Computed values

cubic gallium monoarsenide, (110) surface, 8.2 Å slab / revPBE+D3 / valence band maximum below the vacuum level: 4.80 eV; vs observed: ionisation energy 5.56 eV (single crystal, (110) face, cleaved surface, photoelectric yield)
thallous iodide, (110) slab, ~15 Å thick / DFT-PBEsol / valence band maximum below the vacuum level: 5.39 eV
silicon(IV) oxide (Cc, no. 9), (010) surface, 13.1 Å slab / DFT (LDA) / valence band maximum below the vacuum level: 6.79 eV; vs observed: SiO2 (amorphous): ionisation energy 9.4 eV
ordered In₀.₅Ga₀.₅Se (R3m, no. 160), two-dimensional (2D) nanosheet, layer count 4 / optB88-vdW (remark: doubtful) / valence band maximum below the vacuum level: 5.74 eV